{"formula": "YHf2Cu4Si4", "sg": "Immm", "xc": "DFT-r2SCAN", "optical reflectivity R at 450 nm [%]": 50, "optical reflectivity R at 550 nm [%]": 50, "optical reflectivity R at 633 nm [%]": 53, "optical reflectivity R at 650 nm [%]": 53}